{"compound": "α-cristobalite SiO2(101) with 4.9 single silanols per nm²", "system": "Cr atom (in C5CrO5; bonded to 5 C, and to O of the surface) of the adsorbed product of the step Cr(CO)6 → Cr(CO)5* + CO, coverage 0.61 per nm²", "method": "PBEsol ΔSCF on r2SCAN+rVV10 geometries", "remark": "its lab check passed, but had no case like this; its calibration, in a metal, may not carry over; the product may have lower forms; less sure for a transition metal in a compound", "Cr 2p3/2 core ionization energy (relative to the vacuum level of the surface with no adsorbate, calibrated using one experimental peak) [eV]": 580.55}